Simulation summary

cubic antiperovskite AuCa3N
functional: r2SCAN meta-GGA
enthalpy of formation: -0.84 eV atom⁻¹

ordered ZrGe0.125Si0.875 (P-1)
functional: r2SCAN meta-GGA
enthalpy of formation: -0.96 eV atom⁻¹

Ga3CuHf2 (Cm)
functional: vdW-DF-cx
enthalpy of formation: -0.46 eV atom⁻¹

MgCa2Li4Si2N6 (C2/m)
functional: r2SCAN meta-GGA
enthalpy of formation: -1.14 eV atom⁻¹